DFT results

Pd2Pb4Bi5 (I4/mmm) by optB86b-vdW => calculated band gap Eg 0.00 eV
CaZnSbH (R-3m) by r²SCAN => theoretical density 4.41 g cm⁻³, crystal binding energy relative to isolated atoms 2.65 eV/atom
Ge3SiO8 (C2/m) by HSE => calculated smallest valence-to-conduction band separation at the same k-point 4.44 eV, calculated electronic band gap Eg with SOC included 4.44 eV
VReB2 (I41md) by r²SCAN => bulk elastic modulus 342 GPa
La2CO5 (C2/c), temperature: 300 by Boltzmann equation in PET-MAD, on a structure that the potential relaxed and DFT didn't => mean phonon thermal conductivity κph at 300 K from the Peierls-Boltzmann equation with a learned interatomic potential 2.20 W m⁻¹ K⁻¹, MLIP-BTE lattice thermal conductivity κL in the best-conducting direction at 300 K 2.53 W m⁻¹ K⁻¹, κL along the lowest-κ direction at 300 K (MLIP, BTE) 2.03 W m⁻¹ K⁻¹, max/min LTC anisotropy at 300 K (MLIP-BTE) 1.25, average isotopically pure lattice thermal conductivity at 300 K (BTE, machine-learning potential) 2.20 W m⁻¹ K⁻¹, average phonon broadening relative to mode frequency at 300 K from the BTE with a machine-learning force field 5.60 %
Gd9Ti6TaO28 (P1) by HSE06, on the structure from r2SCAN => high-frequency dielectric constant 4.68
MgBeSe2 (P-4m2) by G0W0 from r2SCAN (with r2SCAN's spin-orbit coupling added) => calculated direct bandgap Eg,dir (G0W0 with SOC) 4.45 eV, smallest vertical gap minus band gap by single-shot GW including spin-orbit effects 0.00 eV
Pd2PtCdIn2 (Pmc21) by r²SCAN => total magnetic moment per atom 0.00 μB/atom
TiFe4Co4ZnGa2 (I-4m2) by r²SCAN => G 56 GPa, E-modulus 147 GPa
Re3H (Immm), (110) slab by r2SCAN+rVV10 => surface energy 1.82 J m-2
Cd2SnSiAs4 (I-4) by HSE06 with spin-orbit coupling where it matters, at 300 K => m*_DOS,h (HSE06) 0.46 mₑ
MgAl2TiO6 (R3) by r2SCAN+U => r2SCAN+U full-QHA orientation-averaged linear expansion coefficient αL(300 K) 7.1 ppm/K, percentage of the positive CTE contribution offset by negative-Grüneisen modes at 300 K (r2SCAN+U) 0.00 %, phonon thermal conductivity over coefficient of linear thermal expansion (κph/α) at 300 K from r2SCAN+U 2.12 MW/m